With HSE06 on r2SCAN geometries, we obtain for an O atom (bonded to 1 In and 3 Zn; 3.09 Å from the defect) at interstitial H (charge -1; as a hydroxyl; nearest metals Zn at 2.0 Å, Zn at 2.3 Å, Zn at 2.5 Å, Zn at 2.5 Å and Zn at 2.8 Å) in amorphous In-Zn oxide (In:Zn = 1:5) (remark: such values missed their lab check; a learned potential made the glass; it may ionize in a larger cell; metals trap two of the electrons, and in HSE06 such forms are almost never as stable as charge +1; the sign means little, as η is near 1) a ¹⁷O C_Q of 2.15 MHz.

With HSE06 ΔSCF on r2SCAN geometries, we obtain for an O atom (neighbours Ga at 1.87 Å (which has 4 O), Ga at 1.88 Å (4 O), Ga at 1.92 Å (4 O); 2.56 Å from the defect) at an O vacancy holding one H (charge +1; as H on metal; the missing O was bonded to 3 Ga; nearest metals Ga at 1.9 Å, Ga at 2.2 Å, Ga at 2.6 Å, Ga at 2.7 Å and Ga at 2.9 Å) in glassy Ga₂O₃ (remark: not checked against measurements; a learned potential made the glass; without the cell's charged background, about 0.2 eV higher per unit of positive charge) an O 1s binding energy relative to the average for oxygen in the defect-free film of 0.92 eV.